First-principles data

tantalum niobium carbide (TaNbC2) (space group P-6m2), (0001) in-plane biaxial strain of +0.75% by PBE -> electronic density of states near the Fermi level (within about 0.2 eV) 0.862 states/eV per atom, E_strained − E_unstrained 2.414 meV per atom, mean in-plane stress σ∥ (positive = tensile) 4.359 GPa
Ge1 Si2 Sn1 (space group P3m1), (0001) in-plane biaxial strain of +2% by PBE -> E_strained − E_unstrained 8.732 meV per atom, mean in-plane stress σ∥ (positive = tensile) 2.789 GPa
indium chromium oxide (In2CrO6) (space group P-31m), -3% strain applied along the [0001] axis by PBEsol -> E_strained − E_unstrained 6.361 meV per atom, σ_uniaxial (tensile > 0) -5.804 GPa
LaGaO3 (space group I4/mcm) by LDA (remark: doubtful: it includes the strain energy of another functional's geometry) -> ΔE relative to R-3c 3.29 meV per atom